HISS gives V_O defect in amorphous In-Ga oxide, In/Ga = 1/2 (180-atom sample no. 6) (remark: a learned potential made the glass; not checked against measurements; the highest saddle's energy is only estimated; corrected for the glass's own relaxation) a minimax barrier for long-range diffusion starting at the lowest-energy site, charge state +2 of 1.86 eV.

DD-PBE0 gives O-vacancy defect in a-In-Ga-Zn-O of metal composition In:Ga:Zn = 5:1:6 (atomic) (162-atom sample no. 1) (remark: a learned potential made the glass; not checked against measurements; the highest saddle's energy is only estimated) a minimax barrier for long-range diffusion starting at the lowest-energy site, charge state +2 of 1.22 eV.